Calculated properties

Q: What does r²SCAN+rVV10 with HSE06 band edges give for Xe(111) deposited on BaMg₂Sb₂(0001)?
A: The valence offset (film less substrate) is -4.13 eV and the conduction offset (film less substrate) is 1.67 eV.

Q: What does r²SCAN+rVV10 with HSE06 band edges give for CaO₂(001) deposited on K₂PtCl₄(001)?
A: The valence offset (film less substrate) is -0.775 eV and the conduction offset (film less substrate) is 1.26 eV.

Q: What does r²SCAN+rVV10 with HSE06 band edges give for Fm-3m HfO2(111) on I4/mmm Pr2O2Te(101) (remark: 4f levels left out)?
A: The valence offset (film less substrate) is -4.71 eV and the conduction offset (film less substrate) is -1.53 eV.

Q: What does r²SCAN+rVV10 with HSE06 band edges give for YNiSb(100) deposited on Ge(100)?
A: The valence offset (film less substrate) is -0.144 eV and the conduction offset (film less substrate) is -0.415 eV.

Q: What does r²SCAN+rVV10 with HSE06 band edges give for AgAlO₂(101̄0) deposited on AlAs(110)?
A: The valence offset (film less substrate) is -1.78 eV and the conduction offset (film less substrate) is -0.884 eV.

Q: What does r²SCAN+rVV10 with HSE06 band edges give for P63/mmc InGaO3(10-10) on Pnma SrZnO2(001), fit 3?
A: The valence offset (film less substrate) is -0.427 eV and the conduction offset (film less substrate) is -0.985 eV.

Task: estimate the r²SCAN+rVV10 with HSE06 band edges result for P63/mmc MoSe2(0001) on R-3c Al2O3(0001).
Answer: valence offset (film less substrate) 2.03 eV and conduction offset (film less substrate) -4.77 eV

Q: What does r²SCAN+rVV10 with HSE06 band edges give for Fd-3m MgAl2O4(100) on F-43m SiGe(110), fit 2?
A: The valence offset (film less substrate) is -4.73 eV and the conduction offset (film less substrate) is 1.54 eV.

Q: What does r²SCAN+rVV10 with HSE06 band edges give for TiP₂S₆(100) deposited on ZnGeN₂(010)?
A: The valence offset (film less substrate) is -0.342 eV and the conduction offset (film less substrate) is -1.28 eV.

Task: estimate the r²SCAN+rVV10 with HSE06 band edges result for PbZrO₃(100) deposited on CuAlTe₂(110), coincidence cell 2.
Answer: valence offset (film less substrate) -1.12 eV and conduction offset (film less substrate) 0.307 eV

Q: What does r²SCAN+rVV10 with HSE06 band edges give for F-43m GaAs(100) on I-4 Cu2ZnSnS4(100)?
A: The valence offset (film less substrate) is 0.372 eV and the conduction offset (film less substrate) is 0.348 eV.

Q: What does r²SCAN+rVV10 with HSE06 band edges give for F-43m CdSe(110) on Fm-3m GeTe(100)?
A: The valence offset (film less substrate) is -1.56 eV and the conduction offset (film less substrate) is -0.446 eV.